Simulation summary

hexagonal Co3SiU2 (P63/mmc)
functional: r2SCAN
magnetic moment: 0.39 μB per atom